Simulation summary

TaPd₁₇Zn₇Al₇ (F4̄3m, no. 216), (110)-oriented surface, slab: large | r2SCAN | adsorption energy of H by r2SCAN: -0.38 eV | adsorption energy of N by r2SCAN: -1.38 eV | adsorption energy of H less that of N by r2SCAN: 1.00 eV
Ti₃Hg₂B₄ (Immm, no. 71), (001)-oriented surface, slab: large | r2SCAN | adsorption energy of H by r2SCAN: 0.26 eV